With r2SCAN meta-GGA, we obtain for an interstitial Li atom paired with O-site N in monoclinic HfO2 (0 charge state, on the oxygen site with 4 hafnium neighbors between 2.14 and 2.25 Å) a q_Bader(Hf) for one atom 3.2 Å from the defect center of 2.61 e, a q_Bader(O) for one atom 3.3 Å from the defect center of -1.35 e, a q_Bader(Hf) for one atom 3.5 Å from the defect center of 2.62 e, a Bader charge of one O atom 3.5 Å from the defect center (lower value of the 2 types at that distance) of -1.35 e, a net Bader charge of one oxygen atom located 3.5 Å from the center of the defect, for the higher-valued of 2 kinds of site there of -1.29 e and an avg. Bader charge (2 O sites, 5.3 Å from defect center) of -1.35 e.